Computed values

Compound; Symmetry; System; Method; Remark; Result
RuIr3; I4/mmm; -; r²SCAN+SOC; -; "DOS within ~0.2 eV of E_F 0.889 states/eV per atom; average electron speed at the Fermi level 6.225 10⁵ m/s"
CaAs2; P21/m; -; r2SCAN; doubtful: differences from other cells or methods may come from unequal k-meshes, smearings or other settings; lowest q = 0 optical phonon frequency ν_opt (minus sign if imaginary) 74.18 cm⁻¹
Li4HfS4; I-42m; -; HSE12s; -; volume per atom 22 Å3/atom
Ga3In2Bi3Sb2; C2; -; PET-OMat-S (machine-learned potential); -; formation enthalpy 0.0 eV atom⁻¹
Ag2Zn2AlGaTe6; P1; -; r2SCAN; -; CBM effective mass 0.12 m_e
TiMoAl; P63/mmc; -; SCAN+rVV10; -; formation enthalpy -0.3 eV atom⁻¹
ordered InP0.5Sb0.5; I-42d; -; r2SCAN; -; CBM effective mass 0.03 m_e
In4GaP3Sb2; R3m; at 8 GPa; MACE-MPA-0 (machine-learned potential); without LO-TO splitting; highest-frequency Γ mode without LO–TO splitting 360 cm⁻¹
L12 CrNi3; Pm-3m; +1% uniaxial strain along [001]; SevenNet-l3i5 (machine-learned potential); without LO-TO splitting; highest-frequency Γ mode without LO–TO splitting 284 cm⁻¹
ZrSn2S3Se3; P3m1; -0.75% uniaxial strain along [11-20]; PET-MAD-S 1.6+D3(BJ) (machine-learned potential); without LO-TO splitting; highest-frequency Γ mode without LO–TO splitting 338 cm⁻¹
RbAlSi; P-6m2; -; r2SCAN; -; CBM effective mass 0.30 m_e
Pb3SnS2Se2; Cmmm; -; PBEsol; -; theoretical band-gap energy 0.0 eV
NaLiZnSnSe4; Pc; -; r2SCAN; -; "mass per unit volume 4.067 g/cm³; mean nearest-neighbor separation 2.519 Å; unit-cell parameter a 6.854 Å; b lattice parameter 7.220 Å; unit cell dimension c 11.10 Å; lattice parameter β (conventional cell) 128.0 degrees"
L12 TiIr3; -; +2% biaxial strain in the (111) plane; MACE-MPA-0 (machine-learned potential); -; lowest q = 0 optical phonon frequency ν_opt (minus sign if imaginary) 107.0 cm⁻¹
Be2CuAlTe4; I-42m; -; r2SCAN; -; formation enthalpy -0.4 eV atom⁻¹
Ta2MoC2Si; I4mm; -; MS0; -; DOS within ~0.2 eV of E_F 0.454 states/eV per atom